Computed values

Formula, Case, Theory, Remark, "EB(Cl 2p3/2) (EF = 0, calibrated to one experimental line) [eV]"
bare Rh(111), "Cl atom (bonded to 3 Rh of the surface) of reacted SiHCl3 (split into Cl2Si (on Rh), H (on Rh) and Cl (on Rh)), coverage 1.01 per nm²", RPBE ΔSCF on r²SCAN+rVV10 geometries, "its lab check passed, but had no case like this; other products may be lower", 198.68